r2SCAN+rVV10 predicts that PSb$_{2}$Te$_{4}$ (space group R$\bar{3}$m) has a formation energy of 0.06 eV per atom.
r2SCAN predicts that TiGeO4 (space group I-4) has a formation energy of -2.49 eV per atom.
HSE06 predicts that In2AgAu3Sn3 (space group P3m1) (remark: doubtful: it includes the strain energy of another functional's geometry) has a formation energy of -0.16 eV per atom.
optB86b-vdW predicts that Sr3NbFe2S9 (space group P-3m1) (remark: doubtful: it includes the strain energy of another functional's geometry) has a formation energy of -1.19 eV per atom.